First-principles data

With DFT-r2SCAN, we obtain for Sc2O3 (space group C2/m) a magnetization M of 0.00 μB/atom.
Calculations on C15 Bi₂K with r²SCAN+rVV10 yield a magnetization M of 0.00 μB/atom.
Calculations on Sn₃As₂Te₂S₄ (space group R3̄m, rhombohedral) with r²SCAN+rVV10 yield a mean atomic volume of 24.8 Å³ per atom.
With r²SCAN+rVV10, we obtain for Ta₇TeS₁₃ (space group R3, rhombohedral) a heat of formation of -1.14 eV/atom.
Calculations on Ti12(PO4)N12 (space group I-43m) with DFT-r2SCAN yield a shear modulus G of 149 GPa and a Young's modulus of 365 GPa.
With DFT-r2SCAN, we obtain for Cs₂Ga₂O₇B₂ (space group C222₁, orthorhombic) a bulk modulus B of 33 GPa.
With PET-MAD corrected by r²SCAN+rVV10, by classical dynamics, we obtain for WNa₅SbSe₈ (space group I4̄m2, tetragonal) an Arrhenius activation energy of sodium diffusivity with 2% of sodium sites unoccupied from MD simulations using a DFT-corrected machine-learning potential of 0.17 eV, a log₁₀ D*(Na) (value or upper bound, 600 K, 2% Na vacancies, MD with a DFT-corrected MLIP) of -4.96 cm²/s and a log₁₀ of the 600 K Na ionic conductivity σ (Na vacancy fraction 2%, may be an upper limit) of -0.15 log₁₀ of S/cm.
With DFT-r2SCAN, we obtain for Fe4Pt3Ga (space group I4/mmm) a maximum local magnetic moment of 3.14 Bohr magnetons, a μ0M of 1.36 T, a magnitude of the spin polarisation of the Fermi-level density of states of 61 % and a ferromagnetic stabilization energy relative to the lowest competing magnetic order of 67 meV per magnetic atom.